| compound | symmetry | functional | result |
|---|---|---|---|
| MgNi | P63/mmc | DFT-r2SCAN | Ni 3d contribution to N(E_F) in states per eV per Ni atom 0.76 |
| Cu15MgZn4 | P4/mmm | DFT-r2SCAN | Cu 3d contribution to N(E_F) in states per eV per Cu atom 0.085; Zn 3d contribution to N(E_F) in states per eV per Zn atom 0.006 |
| GeSc4Se2Te | P2/m | DFT-r2SCAN | Sc 3d contribution to N(E_F) in states per eV per Sc atom 0.69; Ge 4s contribution to N(E_F) in states per eV per Ge atom 0.003; Ge 4p contribution to N(E_F) in states per eV per Ge atom 0.082; Te 5s contribution to N(E_F) in states per eV per Te atom 0.003; Te 5p contribution to N(E_F) in states per eV per Te atom 0.062; Se 4p contribution to N(E_F) in states per eV per Se atom 0.053 |
| C3La2 | I-43d | DFT-r2SCAN | La 5d contribution to N(E_F) in states per eV per La atom 0.57; La 4f contribution to N(E_F) in states per eV per La atom 0.12; C 2p contribution to N(E_F) in states per eV per C atom 0.25 |
| SbTe2 | P-3m1 | r²SCAN+rVV10 | Sb 5s contribution to N(E_F) in states per eV per Sb atom 0.24; Sb 5p contribution to N(E_F) in states per eV per Sb atom 0.084; Te 5s contribution to N(E_F) in states per eV per Te atom 0.010; Te 5p contribution to N(E_F) in states per eV per Te atom 0.82 |
| ZrVAs | I4/mmm | DFT-r2SCAN | Zr 4d contribution to N(E_F) in states per eV per Zr atom 0.68; V 3d contribution to N(E_F) in states per eV per V atom 0.68; As 4s contribution to N(E_F) in states per eV per As atom 0.008; As 4p contribution to N(E_F) in states per eV per As atom 0.091 |
| Ca2NiAu3Ga4 | P-4m2 | DFT-r2SCAN | Ca 3d contribution to N(E_F) in states per eV per Ca atom 0.36; Ni 3d contribution to N(E_F) in states per eV per Ni atom 0.68; Au 5d contribution to N(E_F) in states per eV per Au atom 0.10; Ga 4s contribution to N(E_F) in states per eV per Ga atom 0.046; Ga 4p contribution to N(E_F) in states per eV per Ga atom 0.48 |
| Al8Ni3Y3 | C2/m | DFT-r2SCAN | Y 4d contribution to N(E_F) in states per eV per Y atom 0.61; Ni 3d contribution to N(E_F) in states per eV per Ni atom 0.40; Al 3p contribution to N(E_F) in states per eV per Al atom 0.25 |